Calculated properties

* TbH2O2Cl [P21/m], (010) surface, 3.6 Å film: PBEsol (remark: not the ground state; doubtful: the cells may differ in a second way, such as a distortion that only some of them made, so their differences needn't come from the stated change) surface energy σ 0.32 J/m²
* Hg2CdTe3 [Cc, No. 9], (0 1 0) facet, 20.7 Å thick film: r2SCAN surface energy σ 0.21 J/m²
* Pb2CGe [R3m, No. 160], (11-20) facet, 4.0 Å thick film: PET-MAD-S 1.6 (machine-learned potential) surface energy σ 0.51 J/m²
* AuYSi [P6_3mc, No. 186], (11-20) facet, 8.5 Å thick film: PBEsol surface energy σ 1.56 J/m²
* NiNb4P [P4/mcc, No. 124], (1 0 1) facet, 7.7 Å thick film: PET-OMat-S (machine-learned potential) surface energy σ 2.14 J/m²
* ZnCaGe [P-6m2, No. 187], (11-20) facet, 4.2 Å thick film: vdW-DF3-opt2 (remark: doubtful: it includes the strain energy of another functional's geometry) surface energy σ 1.07 J/m²
* Sc2CuGa2 [P4/mbm], (100) surface, 9.7 Å film: PET-OMat-S (machine-learned potential) surface energy σ 1.37 J/m²
* GaRuMg [Amm2, No. 38], (1 0 0) facet, 10.5 Å thick film: HSE06 (remark: doubtful: it includes the strain energy of another functional's geometry) surface energy σ 1.39 J/m²
* Y4SeS2 [R-3m, No. 166], (10-11) facet, 16.6 Å thick film: r2SCAN+D3(BJ) surface energy σ 1.31 J/m²
* ZnHgMgTe3 [Cm, No. 8], (0 1 0) facet, 6.7 Å thick film: HSEsol (remark: doubtful: it includes the strain energy of another functional's geometry) surface energy σ 0.31 J/m²
* Al2AgZr2 [P4/mbm, No. 127], (1 0 0) facet, 9.9 Å thick film: EAM (force field) surface energy σ 1.18 J/m²
* ZrGe3 [Cmcm], (001) surface, 9.6 Å film: PBEsol+D3(BJ) surface energy σ 1.75 J/m²